Calculated properties

Ir(CF3C(O)CC(CF3)O)(CO)2 adsorbed on a (100)-oriented iridium substrate; rev-vdW-DF2; maximum C-F bond length within the adsorbate: 1.35 angstrom